Simulation summary

Compound & Symmetry & Theory & Worst-axis ρ$_{0λ}$ [×10⁻¹⁶ Ω m²] \\
\hline
YHf4N6 & Cmcm & r2SCAN & 98.9 \\
Zr$_6$RuAl$_2$ & P$\bar{6}$2m & r2SCAN & 24.3 \\
Ca$_2$Zn$_6$Ge$_3$ & P$\bar{6}$2m & r2SCAN & 59.6 \\
NdNi2Al3 & P6/mmm & r2SCAN & 12.3 \\